| crystal | space group | system | functional | remark | vacuum work function [eV] |
|---|---|---|---|---|---|
| tetragonal InSn | I4_1/amd, No. 141 | (110)-oriented surface, 8.6 Å film | rVV10 | - | 4.05 |
| NiAl6 | R-3 | (10-11) surface, 13.8 Å film | DFT-PBEsol | - | 4.13 |
| hexagonal Sc3Pt2Sn3 | P-62m, No. 189 | (10-10)-oriented surface, 12.8 Å film | SOGGA | - | 3.84 |
| V3Mo8 | C2/m | (100) surface, 9.4 Å film | DFT-PBEsol | - | 4.42 |
| rhombohedral TaWMo4Al2 | R-3m, No. 166 | (11-20)-oriented surface, 11.1 Å film | DFT-HSE06 | - | 4.64 |
| SrIr2In2 | I4/mmm | (100) surface, 6.7 Å film | r²SCAN+SOC | - | 4.12 |
| YB2C2 | I4/mcm | (101) surface, 8.5 Å film | optB86b-vdW | - | 3.44 |
| Sr4ZnIn3 | P4/mmm | (110) surface, 5.6 Å film | SOGGA | - | 2.74 |
| monoclinic HfVS2Se2 | Cm, No. 8 | freestanding sheet, 2 layers | HSE06+D3(BJ) | doubtful | 6.25 |
| orthorhombic HfNbN2 | Pbcm, No. 57 | (010)-oriented surface, 10.5 Å film | r²SCAN+SOC | - | 3.56 |
| YNi4As2 | P42/mnm | (001) surface, 7.5 Å film | SOGGA | - | 4.28 |
| orthorhombic Nb8Fe | Fmmm, No. 69 | (010)-oriented surface, 9.7 Å film | DFT-r2SCAN | - | 3.93 |
| orthorhombic VMo2 | Cmcm, No. 63 | (010)-oriented surface, 19.5 Å film | DFT-r2SCAN | - | 4.58 |
| orthorhombic Y3C | Immm, No. 71 | (010)-oriented surface, 5.0 Å film | r²SCAN+SOC | - | 2.66 |
| orthorhombic Hf2ZrN | Cmmm, No. 65 | (100)-oriented surface, 9.6 Å film | DFT-PBEsol | - | 4.06 |
| Pt2GeSn | Pmmn | (100) surface, 4.0 Å film | DFT-PBEsol | - | 4.67 |
| rhombohedral Ag4Al3 | R3m, No. 160 | (11-20)-oriented surface, 5.8 Å film | DFT (LDA) | - | 4.30 |
| hexagonal Pt2Zn4AlSi | P-6m2, No. 187 | (11-20)-oriented surface, 4.2 Å film | DFT-HSE06 | - | 4.49 |
| tetragonal Mg2Y3Sc | P4/mmm, No. 123 | (101)-oriented surface, 3.5 Å film | DFT-PBEsol | - | 3.18 |
| tetragonal Y5RhPd4 | P4/mmm, No. 123 | (101)-oriented surface, 10.1 Å film | DFT-r2SCAN | - | 3.52 |
| orthorhombic NiAgIn2 | Imm2, No. 44 | (010)-oriented surface, 10.8 Å film | DFT-PBEsol | - | 4.34 |
| monoclinic Fe2Co3Ni2 | C2/m, No. 12 | (100)-oriented surface, 11.5 Å film | DFT-HSE06 | - | 3.93 |
| MnFe3Co | - | (010) film, about 8 Å thick (on the ordered crystal's own axes) | DFT-PBEsol | - | 4.95 |
| monoclinic Pt4Ag | C2/m, No. 12 | (001)-oriented surface, 12.0 Å film | DFT-r2SCAN | - | 5.75 |
| trigonal MoRuIrO6 | P3m1, No. 156 | (11-20)-oriented surface, 6.9 Å film | DFT-PBEsol | doubtful | 4.73 |
| orthorhombic Ta5Ru6Cu | Immm, No. 71 | (001)-oriented surface, 6.6 Å film | vdW-DF2 | - | 5.09 |
| trigonal SrLa2 | P-3m1, No. 164 | (10-11)-oriented surface, 18.6 Å film | DFT-PBEsol | - | 2.73 |
| Zr6VGa2 | - | film with its surfaces parallel to the (10-10) planes, about 13 Å thick (on the ordered crystal's own axes), with Sn for the outermost Ga | DFT-PBEsol | - | 3.89 |
| monoclinic AuO | C2/c, No. 15 | (001)-oriented surface, 7.7 Å film | mBEEF | - | 6.05 |
| hexagonal Sc6RuGe2 | P-62m, No. 189 | (10-10)-oriented surface, 12.5 Å film | N12 | - | 2.71 |
| orthorhombic BaNiGa2 | Cmcm, No. 63 | (001)-oriented surface, 3.5 Å film | r²SCAN+rVV10 | - | 3.29 |
| monoclinic Ti4MoBi | C2/m, No. 12 | (100)-oriented surface, 14.3 Å film | DFT-PBEsol | - | 3.64 |